With ωB97M-V/SMD//B3LYP-D4 with 12 explicit outer waters, we obtain for [Al(H₂O)₆]³⁺(aq) + C₆H₄O₂²⁻(aq) ⇌ [Al(C₆H₄O₂)(H₂O)₄]⁺(aq) + 2 H₂O (ligand, in any protonation state: catecholate) (remark: this method missed its lab check; the method's mean absolute error on like measurements is 1.8 log units) a log10 of the complex formation constant at 25 °C of 20.5 and a ΔrG° at 25 °C of -116.9 kJ mol⁻¹.
Calculations on HfI4 adsorbed on a full inhibitor layer of butylphosphonic acid (bound by BuPO3H2 + OH* → PC4H10O3* + H2O; 3.3 per nm²) on OH-terminated amorphous HfO₂ (6.7 OH nm⁻²) (simulation cell cross-section 1.19 nm²) with ωB97M-V//r2SCAN+rVV10 (remark: not checked against measurements; one patch of a glass that a learned potential made) yield an energy change on adsorption of the intact molecule (negative if bound) of -0.74 eV.
Calculations on CH₂C(CH₂)CO(a) → CH₂CCH₂(a) + CO(a) on the ruthenium (101̄1) surface with RPBE//rev-vdW-DF2 (remark: not checked against measurements) yield a reaction energy relative to isolated adsorbed species, without coadsorbate interactions of -0.79 eV.
With rev-vdW-DF2//r2SCAN+rVV10, we obtain for the reaction Hf(NMe2)4 → Hf(NMe2)3* + NMe2* (Hf(NMe2)4 = tetrakis(dimethylamido)hafnium) at a full inhibitor layer of 2,2,6,6-tetramethyl-3,5-heptanedione (enol) (bound by Hthd → C11H19O2* + ½ H2; 1.3 per nm²) on bare W(110) slab (simulation cell cross-section 1.48 nm²) (remark: not checked against measurements) a ΔE‡ relative to the separated reactants of 1.00 eV, a barrier height measured from the adsorbed state of 1.72 eV, an ETS(inhibited) − ETS(uninhibited), each at its best site of 4.00 eV and a reaction energy from the separated reactants to the adsorbed products of 0.33 eV.
With PBEsol on r2SCAN+rVV10 geometries, we obtain for a free-standing (001) slab of monoclinic (P21/c) Hf₀.₅Zr₀.₅O₂ with 6 cation layers (cations ordered in alternating Hf and Zr planes, 1 NH₃ per surface, in-plane cell area 27 Å²) (remark: not checked against measurements; sensitive to the arrangement of H) an abs. face-to-face vacuum-level offset of 0.14 eV.
With DFT-HSE06, we obtain for an O–Si defect pair (Oᵢ–Si_Zr) in monoclinic zirconium dioxide (space group P2₁/c, monoclinic) (lowest-energy configuration for each charge state) (remark: the supercell may bias an open shell's anisotropy; not checked against measurements) a rate of change of the formation energy with equibiaxial tensile strain in (001), charge +1, Fermi level at the top of the valence band of 144 meV/% and a strain derivative of the defect formation energy under uniaxial tension along [100], charge state +1, Fermi level at the VBM of 74 meV/%.
With PBE0-D3(BJ)/SMD//B3LYP-D4 with no outer waters, we obtain for [Au(NH₃)(H₂O)]⁺(aq) + NH₃(aq) ⇌ [Au(NH₃)₂]⁺(aq) + H₂O (remark: the same calculation in ωB97M-V/SMD missed its lab check; the method's mean absolute error on like measurements is 8.8 log units) a log10 of the complex formation constant at 25 °C of 13.7.
Calculations on Si cluster model SiH₂(OH)-SiH₃ undergoing Si-Si oxidation by aqueous peroxyacetic acid (with 3 extra water molecules treated explicitly, 1 mol L⁻¹ etchant, oxidation via a multistep mechanism) with ωB97M-V/SMD//B3LYP-D4 (remark: this method missed its lab check) yield a maximum Gibbs energy rise from the reactants or any minimum to a later transition state at 25 °C of 84.6 kJ mol⁻¹, a base-10 logarithm of the per-bond Eyring rate in s⁻¹ at 25 °C and an etchant concentration of 1 mol L⁻¹ of -2.0 and an Eyring log(k2/M⁻¹ s⁻¹) per bond at 25 °C and infinite dilution of -2.0.
With rev-vdW-DF2 on r2SCAN+rVV10 geometries, we obtain for the reaction Mg-O + H2O → Mg-OH + H-O of one molecule with one Mg-O bond in amorphous CaMgSi₂O₆ network (lowest of all such bonds tested) (remark: the same calculation in r2SCAN+rVV10 missed its lab check on reaction energies; a learned potential made the glass; the search is unsure in glasses with a metal; the attacked bond doesn't fully break; includes a lasting rearrangement of the glass) a reaction energy ΔE referenced to the isolated molecule and the bare glass, negative if favorable of -1.13 eV.
With RPBE on rescaled r2SCAN geometries, we obtain for a suspended (111)-oriented film, 1.84 nm in thickness, of cobalt disilicide (CoSi₂) (space group Fm3̄m, cubic) (18 atomic planes, both sides ending in Si 0.77 Å above the adjacent Co plane as cut, ordered F overlayer adsorbed on the upper side at 8.2 atoms nm⁻², current in the [12̄1] direction at 300 K) (remark: not checked against measurements; partly reconstructed from the ideal cut) a Sharvin conductance per width GSh/W at a Fermi-level offset of -0.2 eV of 16.6 G₀/nm, a Sharvin conductance per width GSh/W at a Fermi-level offset of -0.1 eV of 16.3 G₀/nm, a Sharvin conductance per width GSh/W at a Fermi-level offset of +0.1 eV of 15.0 G₀/nm and a Sharvin conductance per width GSh/W at a Fermi-level offset of +0.2 eV of 13.8 G₀/nm.
With transition-state theory on HSE06-D3(BJ)//r2SCAN+rVV10, we obtain for the reaction O-[C3H9Si]* + Ru(EtCp)2 → O-Ru(EtCp)* + [C3H9Si]EtCp (Ru(EtCp)2 = bis(ethylcyclopentadienyl)ruthenium) at a full inhibitor layer of (diethylamino)trimethylsilane (bound by SiMe3(NEt2) + H* → SiC3H9* + C4H11N; 2.8 per nm²) on OH-terminated amorphous SiO₂ (4.1 OH nm⁻²) (lateral cell area 1.45 nm², under 10 Pa of gas) (remark: not checked against measurements; a structure isn't fully relaxed; from a constrained structure, not a true saddle; one patch of a glass that a learned potential made; the final products' energy is unknown; the slab has a lower form; with estimated vibrations) a log₁₀ of the net reaction rate per surface site (s⁻¹) at 150 °C, side reactions ignored of -31.9, a log₁₀ of the net reaction rate per surface site (s⁻¹) at 250 °C, side reactions ignored of -26.4 and a log₁₀ of the net reaction rate per surface site (s⁻¹) at 350 °C, side reactions ignored of -22.7.
With RPBE on rescaled r2SCAN geometries, we obtain for a free-standing 0.56 nm diameter [001] nanowire of TiSi2 (space group Fddd) (with a the shortest axis and c the longest, 15 atoms per repeat, as Ti5Si10) (remark: partly reconstructed from the ideal cut) a maximum atomic magnetic moment of 0.30 μ_B, a lowest site magnetic moment (largest moment taken as positive) of -0.12 μ_B and a net magnetic moment per 15-atom cell (sum of atomic moments) of 0.11 μ_B.
Calculations on interstitial H in a-InGaZnO₄ at a reduced density of 4.75 g/cm³ (-1 charge state, H–Ga bond length 1.54 Å, shortest H···O distance 2.78 Å) with DFT-r2SCAN (remark: a learned potential made the glass; this method's wavenumbers just missed their lab check) yield a highest hydrogen mode frequency, harmonic of 1976 cm⁻¹ and a Bader charge of H of -0.36 e.
Calculations on yttrium-doped tetragonal HfO₂ (space group P42/nmc) with Y on 6.25% of its cation sites and compensating vacancies on 1.56% of its O sites (coherent with the (111) plane of the polar phase at -2% biaxial strain, in its own most stable orientation, one SQS supercell (Hf₃₀Y₂O₆₃)) with r2SCAN+rVV10 (remark: the tetragonal cell is distorted, and is tetragonal only on average) yield a theoretical density of 10.152 g/cm^3 and an effective frequency of the polar lattice vibrations of 241 cm⁻¹.
Calculations on germanium monotelluride (GeTe) (space group R3m, rhombohedral) (polar rhombohedral structure, in tension along [0001], other stresses relaxed) with DFT-r2SCAN yield a transverse strain ε_[21̄1̄0] under an applied tensile strain of 1% of -0.2 %, a transverse strain ε_[21̄1̄0] under an applied tensile strain of 2.5% of -0.4 %, a transverse strain ε_[21̄1̄0] under an applied tensile strain of 5% of -0.7 %, a transverse strain ε_[21̄1̄0] under an applied tensile strain of 6.2% of -0.9 %, a transverse strain ε_[21̄1̄0] under an applied tensile strain of 6.9% of -1.0 % and a transverse strain ε_[21̄1̄0] under an applied tensile strain of 7.5% of -1.1 %.
Calculations on the breaking of the Si-O bond in a cluster model of SiO₂, Si(OSiH₃)(OH)₂-OSiH₃, on reaction with HCl in the aqueous phase (microsolvated by 3 additional H2O, c(preassociated etchant) = 1 mol/L, associative path) with r2SCAN-D4/SMD//B3LYP-D4 (remark: this method missed its lab check; in ωB97M-V/SMD it lies below a neighboring minimum, so is no barrier from that side) yield a Gibbs free energy of the first transition state (Si-Cl bond formation and 2 H transfers) relative to the separated reactants at 25 °C of 84.0 kJ mol⁻¹.
Calculations on a C atom (in C8H24N4Ta; bonded to 3 H and N; one of 8 alike) of the adsorbed product of the step Ta(NMe2)5 → Ta(NMe2)4* + NMe2* on bare Mo(110) (coverage 0.89 per nm²) with r2SCAN ΔSCF on r2SCAN+rVV10 geometries (remark: not checked against measurements; the product may have lower forms; the hole is probably overscreened in this small cell; a charge-transfer final state, so the main line may lie higher) yield a C 1s binding energy plus the adsorbate-free surface's work function, minus the 1s binding energy of C bonded to 3 H and N in gas-phase Ta(NMe2)5 of 0.59 eV and a final-state (screening) part of the C 1s shift (relative to C bonded to 3 H and N in gaseous Ta(NMe2)5, after adding the adsorbate-free surface's work function) of -1.62 eV.
With LAK on r2SCAN geometries, we obtain for an In atom (neighbours O at 2.00, 2.13, 2.17, 2.19 and 2.21 Å; nearest metal Ga at 3.05 Å; 5.24 Å from the defect) at an O vacancy holding one H (charge 0; as H on metal; the missing O was bonded to 1 In and 2 Ga; nearest metals Ga at 1.6 Å, Ga at 1.9 Å, In at 2.5 Å, Zn at 3.3 Å and In at 3.5 Å) in amorphous mixed oxide of indium, gallium and zinc in the atomic proportions 1:3:2 (remark: not checked against measurements; a learned potential made the glass; it may ionize in a larger cell; the isotropic part lacks core polarization; this form is never the stable one in HSE06) a ¹¹⁵In Fermi contact hyperfine coupling of 62.0 MHz, a weakest principal hyperfine coupling to the indium-115 nucleus of 60.5 MHz, an intermediate-magnitude principal value of the ¹¹⁵In hyperfine tensor of 60.8 MHz and a ¹¹⁵In hyperfine coupling tensor principal component (largest in magnitude) of 64.6 MHz.
With DFT-PBEsol, we obtain for the band of the scissor of NH2 bonded to Si (3 modes per cell) at the reacting site before the step N-H* + Hf(OMe)4 → N-Hf(OMe)3* + MeOH on β-Si₃N₄(0001) with NH₂ and NH coverages of 6.0 and 6.0 nm⁻² (supercell cross-section 1.5 nm²) (remark: not checked against measurements) an infrared intensity per cell for polarization perpendicular to the surface of 91 km/mol.
Calculations on the gas-phase ion-pair formation e⁻ + NEt → C2H5⁻ + N⁺ + e⁻ (parent molecule: ethylnitrene) with ωB97M-V//ωB97X-D3(BJ) (remark: not checked against measurements) yield a reaction threshold energy from thermochemistry at 0 K of 17.96 eV.
Calculations on the B20 CoSi(001) / 4 atomic planes of hcp Ru(0001) / B20 CoSi(001) junction (listed from the bottom up, matched at 5:15:5 surface cells, strained by up to 1.7%, each crystal's close-packed rows turned from the last one's by 3° then 3°) with DFT-r2SCAN (remark: an idealized interface) yield an interlayer spacing (between the Ru and the upper CoSi) of 2.33 Å, a Ru–Si distance of closest approach between the Ru interlayer and the CoSi on top of 2.30 Å and a Ru–Co distance of closest approach between the Ru interlayer and the CoSi on top of 2.32 Å.
Calculations on diffusion of the Mg_Ga-Vac_Ga complex in β-gallium(III) oxide (path: the lowest for long-range travel along one line, charge -4) with DFT-PBEsol (remark: the pair may not be bound; a rival form or path lies close; not checked against measurements) yield a migration volume (positive if pressure raises the barrier) of -3.9 Å³, a strain derivative of the migration barrier for biaxial strain in the (001) plane (tensile positive) of 54 meV/% and a strain derivative of the migration barrier for uniaxial stress along [100] (tensile strain positive) of 94 meV/%.
With r2SCAN+rVV10, we obtain for cobalt-doped Hf₀.₅Zr₀.₅O₂ in the polar Pca2_1 phase, Co on 9.38% of cation sites with compensating V_O on 4.69% of O sites (zero external stress, random alloy modelled by one Zr₁₅Hf₁₄Co₃O₆₁ SQS) (remark: not checked against measurements) a unit-cell parameter a of 5.203 Å, a lattice parameter b of 5.042 Å and a c-axis lattice parameter of 5.065 Å.
With DFT-r2SCAN, we obtain for the coherent twin boundary on (111) in C (space group Fd-3m) (under 2% tensile biaxial strain in the plane) (remark: not checked against measurements) a planar fault energy of 182 mJ/m².